Calculated properties

* loss of one H atom from adsorbed N2H4 to the Mo(110) surface, leaving NH2NH* and H*, at a CH2CHCH2 precoverage of 2.7 per nm², supercell area of 1.12 nm²: harmonic transition-state theory on RPBE//rev-vdW-DF2 log₁₀ of the forward rate constant kf (s⁻¹) at 200 °C 8.9, log₁₀ of the forward rate constant kf (s⁻¹) at 300 °C 9.7, log₁₀ of the forward rate constant kf (s⁻¹) at 400 °C 10.2, common logarithm of the rate constant of the back reaction in s⁻¹ per site, at 300 °C and unit coverages -2.1
* low-density a-InGaZnO4 (ρ = 5.24 g/cm³), In atom (bonded to 6 O; 2.82 Å from the defect) at interstitial H (charge -1; as a hydroxyl; nearest metals In at 2.5 Å, In at 2.7 Å, Zn at 2.8 Å, In at 2.8 Å and In at 3.1 Å): LAK on r²SCAN geometries (remark: such values missed their lab check, which had only other elements; a learned potential made the glass; metals trap two of the electrons, and in HSE06 such forms are almost never as stable as charge +1; includes a lasting rearrangement of the glass) ¹¹⁵In NMR quadrupolar coupling parameter C_Q -216 MHz
* gaseous Al(OH)2, name: dihydroxoaluminium: r²SCAN-D4//ωB97X-D3(BJ) (remark: not checked against measurements; a structure keeps a stray imaginary mode) IP_ad 7.41 eV
* otherwise H-terminated Si(110), band of the symmetric C-H stretch of CH3 bonded to Si (one mode per cell) at the reacting site after the step SiH3CH3(g) → SiH2CH3* + H* (at two bonded surface atoms (bare Si and bare Si)), 1.3 nm² surface cell: rev-vdW-DF2 (remark: the product may have lower forms) bond length averaged over the stretching bonds 1.102 Å
* amorphous Hf2Si2O5N2, reaction Si-O + HF → Si-F + H-O of one molecule with one Si-O bond, at one 1.63 Å bond picked as typical, with the attacked Si bonded to 1 O and 3 N, and the leaving O to 2 Si at an angle of 132° to the bond: r²SCAN+rVV10 (remark: a learned potential made the glass; the molecule splits at another bond first; the attacked bond doesn't fully break) zero-point vibrational energy correction to the reaction energy (isolated molecule and bare glass as reactants) 0.10 eV
* amorphous HfO2 with 6.7 OH per 100 Å² of surface, reaction O-H* + benzaldehyde → O-(benzaldehyde·H)*, surface cell area 1.19 nm², p = 10 Pa: transition-state theory on optB88-vdW//r²SCAN+rVV10 (remark: r2SCAN+rVV10 missed its lab check on sticking probabilities; one patch of a glass that a learned potential made; with estimated vibrations) log10 of the surface reaction rate constant relative to the adsorbed state, k in s⁻¹, T = 250 °C 0.7
* GaN(0001) surface terminated by OH on three quarters of the top Ga and by H2O on the remaining quarter, reaction OH* + BuSH → SBu* + H2O (BuSH = butanethiol), surface cell area 1.05 nm²: r²SCAN+rVV10 (remark: other bonds change too; the polar slab has an unscreened field; the slab has a lower form) Ga–S bond length of the newly formed bond in the product 2.27 Å
* amorphous SiO2 with 4.1 OH per 100 Å² of surface, CF3C2H4SH adsorbed, surface cell area 1.45 nm²: transition-state theory on ωB97M-V//r²SCAN+rVV10 (remark: not checked against measurements; one patch of a glass that a learned potential made; the slab has a lower form) Arrhenius E_des for intact molecular desorption at 250 °C 0.73 eV, log10(k_des/s⁻¹) for molecular desorption at 150 °C 8.7, log10(k_des/s⁻¹) for molecular desorption at 250 °C 10.4, log10(k_des/s⁻¹) for molecular desorption at 350 °C 11.5, log10(k_des/s⁻¹) for molecular desorption at 450 °C 12.2